Relaxed structures from a DFT study of these cases:
- an O vacancy with added S near the interface of amorphous SiO2 on amorphous InGaZnO4 (model 2)
- an O vacancy near the interface of amorphous SiO2 on amorphous InGaZnO4 (model 2)

They can include metastable forms and reference structures, such as a clean host or a free molecule. Learned potentials proposed many of the starting structures, and made any amorphous part.

A periodic cell (Ga20In20O149SSi35Zn20, charge +5, net moment 1 μB), relaxed in HSE06:
245
Lattice="11 0 0 0 11 0 0 0 26.7144" pbc="T T T"
O 3.616 9.071 0.142
Zn 8.95 0.944 0.194
O 6.936 1.339 0.179
Zn 10.596 3.301 0.421
O 7.248 3.844 0.553
O 6.646 6.796 0.634
Zn 5.742 10.991 0.701
O 6.794 9.401 0.87
O 9.687 10.309 1.122
Ga 2.593 10.552 1.097
Zn 2.77 7.609 1.165
Zn 0.249 6.027 1.413
Zn 2.294 2.651 1.61
O 9.427 2.289 1.651
O 9.303 6.029 1.702
O 3.892 6.184 1.686
O 1.449 9.157 1.7
O 4.248 0.045 1.806
O 0.838 4.112 1.806
O 1.628 0.889 2.063
Zn 10.599 0.797 2.4
In 5.697 6.594 2.458
In 8.198 9.508 2.496
In 7.863 3.299 2.581
O 1.37 6.801 2.912
O 3.223 3.35 3.121
In 2.879 5.374 3.313
O 7.378 7.647 3.31
Ga 8.565 6.046 3.42
O 6.528 2.082 3.502
O 6.821 5.082 3.464
Ga 4.621 10.264 3.465
O 8.912 0.109 3.636
Ga 1.676 8.576 3.552
O 3.597 8.722 3.608
In 0.209 3.76 3.766
O 6.456 10.207 3.786
Zn 4.706 2.481 4.001
O 9.249 4.296 3.985
O 0.29 1.797 4.142
Zn 2.036 0.901 4.153
O 4.527 6.298 4.387
O 3.965 0.642 4.493
O 1.195 10.108 4.506
Ga 7.31 0.815 4.592
O 9.805 6.97 4.627
S 9.723 8.557 4.625
Zn 6.704 8.507 5.033
Zn 10.219 0.477 5.11
O 1.559 4.753 5.146
Ga 5.851 5.177 5.252
Ga 3.732 7.751 5.424
O 1.8 7.782 5.461
O 4.607 3.746 5.602
O 8.69 1.51 5.75
O 8.624 8.921 5.758
O 5.029 9.046 5.922
O 6.627 6.77 6.15
Ga 2.82 3.691 6.179
O 6.269 0.967 6.279
O 2.466 1.872 6.287
O 7.157 4.279 6.294
In 0.388 6.348 6.3
Ga 1.188 9.53 6.351
In 4.339 0.138 6.536
In 9.141 3.373 6.518
O 0.073 0.012 6.778
O 9.603 5.377 6.851
O 3.921 6.723 6.993
Zn 6.185 2.848 7.243
O 2.746 9.926 7.241
Ga 7.832 5.884 7.271
Ga 0.98 1.482 7.38
O 0.015 3.054 7.392
O 0.033 8.355 7.448
Zn 7.939 0.686 7.456
Zn 5.514 7.737 7.521
Ga 9.239 8.82 7.613
O 2.731 4.193 7.958
O 8.056 2.494 8.19
O 1.088 6.132 8.308
O 8.466 7.36 8.35
Ga 3.007 6.109 8.427
O 8.52 10.22 8.475
O 4.453 0.667 8.59
Zn 0.724 4.246 8.756
Zn 3.377 2.515 8.87
O 5.38 3.15 8.948
O 7.186 5.362 8.971
O 5.444 8.81 9.016
O 1.679 1.453 9.068
In 3.556 9.774 9.184
Ga 0.683 7.849 9.338
O 2.584 7.808 9.556
O 4.238 5.869 9.797
Ga 8.571 2.74 9.926
Ga 5.694 4.714 9.877
Ga 8.716 6.144 9.888
Zn 9.681 10.595 10.048
O 9.934 1.515 10.104
O 0.364 9.574 10.087
In 5.295 1.412 10.435
O 9.309 4.397 10.363
O 10.377 7.052 10.422
Ga 0.67 1.905 10.517
In 6.765 8.845 10.556
O 1.017 3.767 10.73
O 3.696 2.672 10.827
O 7.288 2.097 11.114
O 3.39 10.573 11.059
Ga 3.708 7.073 11.196
O 7.85 7.11 11.209
O 5.952 10.653 11.336
O 8.54 9.754 11.455
Ga 2.706 3.894 11.665
O 5.967 4.752 11.688
In 1.502 10.096 11.746
Zn 10.449 4.468 11.945
O 5.299 7.893 11.915
O 0.857 1.082 12.111
O 2.965 5.659 12.223
In 9.546 8.075 12.277
O 2.691 8.258 12.268
In 7.426 0.359 12.575
O 10.811 6.296 12.562
Zn 6.892 3.38 12.685
In 6.7 6.34 12.841
In 4.281 9.687 12.82
Zn 1.495 7.056 13.201
O 0.265 8.969 13.289
O 2.484 3.413 13.404
O 6.097 1.886 13.524
O 10.329 3.455 13.634
O 8.074 4.69 13.551
O 8.936 0.645 13.81
O 8.21 7.5 13.835
O 2.363 10.444 13.78
In 0.915 2.049 13.931
O 5.613 10.518 14.135
In 3.397 5.007 14.316
O 5.215 6.153 14.368
Si 1.071 9.806 14.491
Si 9.144 4.056 14.625
Si 5.555 1.013 14.794
O 0.105 0.03 14.952
O 2.095 6.479 15.034
Si 9.462 10.937 15.133
O 4.079 1.486 15.242
O 8.94 9.434 15.283
O 8.309 2.959 15.445
Si 8.138 8.055 15.372
O 3.97 8.181 15.538
O 1.603 2.451 15.743
O 9.828 5.028 15.733
Si 5.245 7.183 15.668
O 6.55 8.095 15.692
O 1.381 8.867 15.741
Si 2.478 7.729 16.045
O 6.552 1.139 16.059
Si 3.116 2.37 16.182
O 3.83 3.94 16.163
O 9.13 0.709 16.488
Si 7.954 1.805 16.523
O 8.798 7.2 16.534
O 5.037 6.182 16.91
Si 9.378 5.81 17.1
Si 4.639 4.704 17.425
O 2.536 7.473 17.608
O 3.136 1.899 17.698
O 5.929 3.857 17.775
O 8.242 5.003 17.896
O 7.961 2.365 18.02
O 10.544 6.16 18.148
O 0.723 0.752 18.443
Si 7.381 3.785 18.494
O 3.661 4.783 18.67
Si 1.993 1.732 18.826
Si 2.565 7.889 19.182
O 1.386 3.157 19.273
O 9.845 9.747 19.285
O 2.964 9.429 19.425
Si 10.84 0.012 19.596
Si 10.844 6.527 19.707
O 1.123 7.498 19.76
O 2.867 1.047 20.004
O 3.647 7.02 19.982
O 7.306 3.817 20.089
Si 3.783 5.435 20.158
O 9.907 1.086 20.399
O 9.684 7.391 20.448
O 0.096 5.126 20.494
Si 2.545 10.555 20.518
Si 1.239 3.991 20.645
Si 9.284 8.947 20.617
O 0.949 10.463 20.657
O 5.218 5.218 20.789
O 2.623 4.742 21.03
O 7.699 8.988 21.011
Si 6.494 4.438 21.331
Si 9.39 0.527 21.83
O 0.957 2.897 21.809
O 9.81 9.916 21.876
O 7.777 0.471 22.003
O 3.212 10.402 21.959
O 7.423 5.492 22.102
O 5.959 3.253 22.29
Si 7.26 9.937 22.268
O 5.674 9.803 22.388
O 10.054 1.446 22.984
Si 4.41 10.577 22.985
Si 0.459 2.22 23.153
O 4.871 1.079 23.351
O 9.621 4.873 23.379
Si 8.287 5.811 23.401
O 8.942 7.302 23.417
Si 5.344 2.588 23.586
O 7.845 9.603 23.778
O 1.43 1.18 23.977
O 3.998 3.337 24.177
O 0.455 3.375 24.302
O 0.937 5.939 24.304
Si 8.91 8.569 24.396
O 3.895 9.914 24.378
Si 10.778 4.814 24.46
O 7.458 5.549 24.743
O 6.462 2.725 24.78
O 3.167 7.355 24.903
O 10.333 9.138 24.868
Si 4.042 8.656 25.34
Si 2.058 6.294 25.396
O 5.626 8.308 25.409
Si 1.243 1.235 25.576
Si 3.493 3.483 25.681
O 2.786 4.916 25.923
O 8.262 8.045 25.861
O 10.211 4.857 26.022
O 10.774 1.589 26.183
O 2.363 2.351 26.228
O 1.632 10.783 26.209
Si 6.348 2.803 26.378
Si 6.775 8.167 26.502
In 8.256 5.614 26.575
O 4.75 3.111 26.694
O 1.257 7.003 26.673
In 0.149 9.266 26.668

A periodic cell (Ga20In20O150Si35Zn20), relaxed in r2SCAN:
245
Lattice="11 0 0 0 11 0 0 0 26.7144" pbc="T T T"
O 6.928 1.22 0.006
O 3.609 9.049 0.117
Zn 9.037 0.859 0.173
O 7.244 3.712 0.426
Zn 10.624 3.358 0.535
O 6.663 6.751 0.563
Zn 5.775 10.98 0.78
O 6.754 9.343 0.868
O 9.706 10.184 0.963
Ga 2.585 10.561 1.142
Zn 2.73 7.565 1.214
O 9.428 2.207 1.582
O 3.984 6.215 1.649
Zn 2.186 2.645 1.731
O 1.497 9.177 1.76
O 4.263 10.995 1.841
O 9.109 5.447 1.864
O 0.784 4.078 2.003
O 1.588 0.881 2.095
Zn 10.955 6.007 2.151
In 8.313 9.394 2.41
Zn 10.584 0.864 2.528
In 7.865 3.228 2.502
In 5.776 6.638 2.474
O 3.56 3.337 2.777
O 1.544 6.84 2.827
In 2.962 5.267 3.239
O 7.606 7.582 3.195
O 6.716 4.884 3.303
O 6.588 1.86 3.391
O 8.981 0.015 3.49
Ga 4.69 10.168 3.491
Ga 1.732 8.573 3.611
O 3.655 8.656 3.678
Zn 4.766 2.306 3.814
Ga 8.448 5.869 3.788
O 6.522 10.061 3.804
In 0.065 3.791 4.043
O 10.296 6.013 4.163
Zn 1.988 0.89 4.278
O 0.231 1.74 4.261
O 8.966 3.791 4.295
O 4.589 6.191 4.428
O 3.951 0.552 4.47
Ga 7.374 0.647 4.549
O 1.159 10.079 4.565
O 1.811 4.584 4.962
Ga 5.904 4.924 5.072
Zn 6.976 8.371 5.099
Zn 10.22 10.985 5.094
O 9.888 8.764 5.179
O 7.279 6.375 5.392
O 4.687 3.494 5.459
Ga 3.822 7.644 5.462
O 1.852 7.765 5.48
O 8.71 1.1 5.808
O 5.212 8.883 5.941
Ga 2.916 3.565 6.046
In 10.949 6.804 5.964
O 8.695 8.924 6.053
O 6.265 0.859 6.31
O 2.442 1.77 6.271
In 8.981 3.139 6.364
O 7.022 4.146 6.43
Ga 1.182 9.524 6.436
In 4.347 0.081 6.515
O 0.097 -0.001 6.892
O 9.571 5.434 7.054
O 4.072 6.721 7.099
Ga 7.713 5.801 7.17
O 2.817 9.84 7.225
Zn 6.105 2.645 7.289
O 10.87 3.057 7.31
Ga 0.915 1.539 7.364
Zn 7.937 0.395 7.485
O 0.073 8.394 7.547
Zn 5.538 7.903 7.678
O 2.88 4.098 7.798
O 7.444 7.519 7.902
Ga 9.067 8.497 7.919
O 8.025 2.278 8.176
Ga 3 5.883 8.323
Zn 10.924 4.632 8.424
O 4.398 0.762 8.582
O 1.167 6.073 8.59
O 8.37 10.018 8.777
Zn 3.301 2.529 8.857
O 5.405 3.159 9.004
O 7.196 5.228 8.998
O 1.635 1.41 9.077
O 5.261 8.958 9.198
In 3.423 9.933 9.233
O 9.745 7.296 9.312
Ga 0.626 7.765 9.317
O 4.16 5.906 9.8
O 2.479 8.049 9.757
Ga 8.594 2.716 9.85
Ga 5.618 4.752 9.888
Ga 8.567 6.029 9.914
O 9.946 1.49 10.12
Zn 9.68 10.591 10.138
O 9.475 4.389 10.199
In 5.287 1.488 10.42
Ga 0.677 1.975 10.527
In 6.829 9.003 10.476
O 0.058 9.229 10.572
O 3.675 2.751 10.82
O 1.02 3.752 10.934
Ga 3.655 7.234 11.135
O 3.336 10.746 11.141
O 7.349 2.205 11.151
O 7.921 7.172 11.209
O 5.942 10.774 11.41
O 8.495 9.854 11.625
Ga 2.715 3.993 11.663
O 5.945 4.859 11.708
In 1.503 10.084 11.838
Zn 10.58 4.674 11.912
O 5.332 7.976 11.901
O 0.789 1.073 12.126
O 2.962 5.774 12.221
O 10.878 6.531 12.217
In 9.642 8.188 12.233
O 2.775 8.361 12.441
In 7.484 0.494 12.593
Zn 6.915 3.495 12.645
In 6.701 6.496 12.808
In 4.355 9.813 12.797
Zn 1.419 7.134 13.163
O 2.617 3.475 13.439
O 8.08 4.81 13.541
O 0.309 9.027 13.501
O 6.149 2.019 13.575
O 10.376 3.6 13.627
O 8.988 0.824 13.873
In 0.967 2.15 13.855
O 8.25 7.604 13.859
O 2.397 10.602 13.886
In 3.439 5.17 14.244
O 5.643 10.623 14.214
O 5.275 6.259 14.424
Si 9.172 4.175 14.583
Si 1.137 9.927 14.61
Si 5.587 1.132 14.816
O 0.141 0.132 15.073
O 2.105 6.596 15.05
Si 9.505 0.068 15.171
O 4.108 1.609 15.259
O 8.908 9.593 15.328
O 8.337 3.091 15.445
Si 8.183 8.173 15.372
O 1.582 2.555 15.725
O 9.825 5.141 15.733
Si 5.301 7.269 15.724
O 4.024 8.262 15.654
O 6.607 8.178 15.779
O 1.482 9.029 15.903
O 6.566 1.283 16.11
Si 3.104 2.499 16.139
Si 2.51 7.806 16.075
O 3.819 4.068 16.165
O 9.153 0.835 16.539
Si 7.988 1.94 16.517
O 8.899 7.362 16.558
O 5.112 6.262 16.98
Si 9.37 5.92 17.083
Si 4.631 4.789 17.428
O 2.539 7.433 17.634
O 3.125 1.999 17.663
O 5.893 3.903 17.819
O 8.162 5.174 17.862
O 8.017 2.522 18.016
O 10.536 6.154 18.177
O 0.712 0.805 18.404
Si 7.373 3.911 18.483
O 3.638 4.865 18.673
Si 1.988 1.789 18.78
O 1.38 3.21 19.249
Si 2.541 7.914 19.179
O 9.847 9.767 19.252
O 2.939 9.466 19.368
Si 10.825 0.055 19.552
Si 10.837 6.545 19.725
O 1.092 7.553 19.77
O 2.868 1.081 19.951
O 3.599 7.075 20.046
O 7.332 3.918 20.084
Si 3.778 5.485 20.17
O 9.883 1.121 20.353
O 9.662 7.413 20.443
O 0.123 5.155 20.526
Si 2.536 10.591 20.476
Si 9.28 8.979 20.601
O 0.94 10.513 20.612
Si 1.254 3.996 20.657
O 5.242 5.314 20.75
O 2.649 4.738 21.044
O 7.693 9.034 20.978
Si 6.483 4.49 21.333
Si 9.385 0.569 21.803
O 0.986 2.839 21.754
O 9.82 9.96 21.836
O 3.199 10.382 21.904
O 7.768 0.509 21.953
O 7.411 5.508 22.137
O 5.861 3.284 22.204
O 5.663 9.839 22.341
Si 7.251 9.974 22.257
O 10.052 1.492 22.941
Si 4.38 10.577 22.966
Si 0.487 2.22 23.148
O 4.785 1.11 23.238
O 9.659 4.928 23.342
Si 8.309 5.841 23.427
O 8.901 7.356 23.363
Si 5.268 2.614 23.528
O 7.861 9.653 23.738
O 1.422 1.156 23.962
O 3.939 3.367 24.132
O 0.522 3.428 24.207
O 0.956 5.967 24.28
O 3.889 9.902 24.341
Si 8.926 8.608 24.386
Si 10.803 4.835 24.459
O 6.441 2.695 24.652
O 7.501 5.554 24.763
O 3.223 7.336 24.813
O 10.366 9.16 24.784
O 5.647 8.312 25.347
Si 4.054 8.643 25.337
Si 2.072 6.343 25.391
Si 1.235 1.222 25.588
Si 3.459 3.482 25.675
O 8.267 8.09 25.818
O 2.781 4.937 25.911
O 10.216 4.812 25.984
O 10.767 1.657 26.107
O 2.334 2.36 26.187
O 1.638 10.778 26.215
Si 6.341 2.697 26.271
Si 6.778 8.145 26.474
O 4.755 3.037 26.583
In 8.259 5.5 26.647
O 1.289 7.132 26.591
In 0.217 9.117 26.644
